compound	symmetry	system	observed	method	remark	result
Ga5P3Se3	Pmm2	wavelength: 430, thickness: 400, diameter: 20, bias: 0.8, gap: HSE06, bands: semilocal	-	HSE06, with r2SCAN's spin-orbit correction	-	computed bandgap of the photodiode absorber 1.60 eV
TlAu<sub>2</sub>InTe<sub>4</sub>	I222	temperature: 600, bands: hse06, carriers: holes, doping: 19	-	strained cells' stresses (r2SCAN)	-	P-wave modulus (AMSET input) 28 GPa
PtVB<sub>5</sub>P<sub>6</sub>O<sub>26</sub> (0 0 1)	P2	-	-	r²SCAN	may be polar	surface energy per unit area 1.19 J/m2
α-cristobalite SiO2	P41212	-	density = 2.3 g/cm³ (low cristobalite, 296 K), cohesive energy = 6.377 eV per atom (α-cristobalite, 0 K)	r²SCAN	-	ρ<sub>calc</sub> 2.32 g cm⁻³; decomposition energy (negative if stable) 7 meV/atom; cohesive energy E<sub>c</sub> 6.46 eV/atom
Bi2FeCrO6	P21	-	-	r²SCAN	-	K<sub>0</sub> 116 GPa
zinc-blende InSb	F-43m	-	density = 5.775 g/cm³ (298 K), cohesive energy = 2.8 eV per atom (zincblende)	r2SCAN+rVV10	-	ρ<sub>calc</sub> 5.67 g cm⁻³; decomposition energy (negative if stable) -183 meV/atom; cohesive energy E<sub>c</sub> 2.92 eV/atom
GaN	P3m1	carriers: holes, per-atom: 0.05	-	GGA-PBEsol	-	superconducting transition temperature at a doping of 0.05 holes per atom 4.1 K; anisotropic T<sub>c</sub> at a doping of 0.05 holes per atom 9.4 K; λ<sub>ep</sub> (hole-doped, 0.05 h⁺/atom) 0.55; logarithmic average phonon frequency ω<sub>log</sub> at 0.05 holes per atom 23.9 meV
2H epsilon-GaSe	-	-	GaSe (phase not stated): density = 5.03 g/cm³ (298 K)	vdW-DF-cx	-	ρ<sub>calc</sub> 5.05 g cm⁻³; decomposition energy (negative if stable) -67 meV/atom